First-principles data

r2SCAN+rVV10 predicts that rock salt GaN with Zn on 8.33% of the cation sites and Zr on 8.33% of the cation sites (stress-free, one quasi-random Ga40Zn4Zr4N48 cell) has an effective coordination number (ECN) of Ga of 5.9, an average bond distance of Ga to its bonded neighbors of 2.113 Å, an effective coordination number (ECN) of Zr of 5.9, an average bond distance of Zr to its bonded neighbors of 2.184 Å, an effective coordination number (ECN) of Zn of 5.8 and an average bond distance of Zn to its bonded neighbors of 2.194 Å. r2SCAN+rVV10 gives rock salt GaN with Sc on 50% of the cation sites (stress-free, one quasi-random Ga24Sc24N48 cell) an effective coordination number (ECN) of Ga of 5.9, an average bond distance of Ga to its bonded neighbors of 2.153 Å, an effective coordination number (ECN) of Sc of 6.0, an average bond distance of Sc to its bonded neighbors of 2.204 Å, an effective coordination number (ECN) of N of 5.9 and an average bond distance of N to its bonded neighbors of 2.177 Å. r2SCAN+rVV10 predicts that wurtzite GaN with Yb on 25% of the cation sites (stress-free, one quasi-random Ga36Yb12N48 cell) has an effective coordination number (ECN) of Ga of 4.0, an average bond distance of Ga to its bonded neighbors of 1.962 Å, an effective coordination number (ECN) of Yb of 4.0, an average bond distance of Yb to its bonded neighbors of 2.184 Å, an effective coordination number (ECN) of N of 3.7 and an average bond distance of N to its bonded neighbors of 1.994 Å. r2SCAN+rVV10 predicts that rock salt GaN with compensating vacancies on 2.08% of the cation sites and compensating vacancies on 2.08% of the N sites (fully relaxed Ga₄₇N₄₇ supercell) has an effective coordination number (ECN) of Ga of 5.7, an average bond distance of Ga to its bonded neighbors of 2.092 Å, an effective coordination number (ECN) of N of 5.7 and an average bond distance of N to its bonded neighbors of 2.093 Å. r2SCAN+rVV10 predicts that rutile-structured TiO₂ with 2 gallium substituted for titanium and 1 missing oxygen atom per 16 formula units (lowest-energy arrangement identified, zero stress, space group Cm (No. 8)) (remark: not checked against measurements) has an ECN of Ga of 5.4, a Δr_max(Ga) from the ideal site of 0.30 Å and a Δr_max(O) from the ideal site of 0.18 Å. r2SCAN+rVV10 predicts that B-doped layered hexagonal GaN (4.17% of cation sites, layers held flat) (in-plane lattice fixed to that of wurtzite (0001) at +2% biaxial strain, one Ga₄₆B₂N₄₈ special quasirandom structure) has an effective coordination number (ECN) of Ga of 3.3, an average bond distance of Ga to its bonded neighbors of 1.890 Å, an effective coordination number (ECN) of B of 3.0, an average bond distance of B to its bonded neighbors of 1.507 Å, an effective coordination number (ECN) of N of 3.0 and an average bond distance of N to its bonded neighbors of 1.843 Å. r2SCAN+rVV10 predicts that (Ga, Cl) co-doped rutile TiO₂ with 2 Ga replacing Ti and 2 Cl replacing O in 8 formula units (lowest-energy arrangement identified, zero stress, space group Cm (No. 8)) (remark: not checked against measurements) has an ECN of Ga of 4.9, a Δr_max(Ga) from the ideal site of 0.36 Å, a Δr_max(O) from the ideal site of 0.28 Å and a Δr_max(Cl) from the ideal site of 0.09 Å. r2SCAN+rVV10 predicts that tetragonal (P42/nmc) HfO2 with Ga on 12.5% of the cation sites and Ta on 12.5% of the cation sites (stress-free, one quasi-random Hf24Ga4Ta4O64 cell) (remark: the tetragonal cell is distorted, and is tetragonal only on average) has an effective coordination number (ECN) of Ga of 4.5, an average bond distance of Ga to its bonded neighbors of 1.913 Å, an effective coordination number (ECN) of Hf of 6.2, an average bond distance of Hf to its bonded neighbors of 2.111 Å, an effective coordination number (ECN) of Ta of 5.6 and an average bond distance of Ta to its bonded neighbors of 1.987 Å. r2SCAN+rVV10 predicts that rs-GaN doped with 12.5 cat.% Ca and compensated by V_N on 4.17% of the N sites (σ = 0, single SQS configuration, Ga₄₂Ca₆N₄₆) has an effective coordination number (ECN) of Ga of 4.3, an average bond distance of Ga to its bonded neighbors of 2.020 Å, an effective coordination number (ECN) of Ca of 5.8, an average bond distance of Ca to its bonded neighbors of 2.417 Å, an effective coordination number (ECN) of N of 4.2 and an average bond distance of N to its bonded neighbors of 2.033 Å. r2SCAN+rVV10 predicts that B-doped layered hexagonal GaN (8.33% of cation sites, layers held flat) (in-plane lattice fixed to that of wurtzite (0001) at -3% biaxial strain, one Ga₄₄B₄N₄₈ special quasirandom structure) has an effective coordination number (ECN) of Ga of 3.2, an average bond distance of Ga to its bonded neighbors of 1.848 Å, an effective coordination number (ECN) of B of 3.0, an average bond distance of B to its bonded neighbors of 1.458 Å, an effective coordination number (ECN) of N of 2.7 and an average bond distance of N to its bonded neighbors of 1.759 Å. r2SCAN+rVV10 predicts that GaN in the flat-layer P6_3/mmc-type hexagonal structure (planarity imposed), with Zn on 12.5% and Hf on 12.5% of cation sites (σ = 0, single SQS configuration, Ga₃₆Zn₆Hf₆N₄₈) has an effective coordination number (ECN) of Ga of 3.6, an average bond distance of Ga to its bonded neighbors of 1.952 Å, an effective coordination number (ECN) of Hf of 4.4, an average bond distance of Hf to its bonded neighbors of 2.080 Å, an effective coordination number (ECN) of Zn of 3.6 and an average bond distance of Zn to its bonded neighbors of 2.032 Å. r2SCAN+rVV10 gives tetragonal (P42/nmc) Hf0.5Zr0.5O2 with Ga on 3.12% of the cation sites, Sc on 3.12% of the cation sites and compensating vacancies on 1.56% of the O sites (stress-free, one quasi-random Hf15Zr15GaScO63 cell) an effective coordination number (ECN) of Ga of 4.0, an average bond distance of Ga to its bonded neighbors of 1.876 Å, an effective coordination number (ECN) of Hf of 6.6, an average bond distance of Hf to its bonded neighbors of 2.129 Å, an effective coordination number (ECN) of Zr of 6.6 and an average bond distance of Zr to its bonded neighbors of 2.151 Å.